formula & system & functional & remark & result \\
\hline
amorphous InGaZnO4 & O atom (bonded to 3 In; 3.03 Å from the defect) at interstitial H (charge +1; as a hydroxyl; nearest metals In at 2.5 Å, Ga at 2.5 Å, Zn at 2.5 Å, In at 2.5 Å and In at 3.0 Å) & r2SCAN & such values missed their lab check; a learned potential made the glass & ¹⁷O C_Q 5.24 MHz; quadrupolar asymmetry parameter ηQ 0.61 \\
amorphous In-Ga-Zn-O (In:Ga:Zn = 5:1:6) & O atom (bonded to 2 In and 2 Zn at 1.94 to 2.20 Å), quenched structure 2, no defects & LAK on r2SCAN geometries & such values missed their lab check; a learned potential made the glass & ¹⁷O C_Q -1.22 MHz \\